{"compound": "MgO", "space_group": "Fm-3m", "system": "interstitial K", "method": "DFT (r2SCAN)", "distance from the K atom to its nearest neighbour, Mg (charge +1) [Å]": 2.13}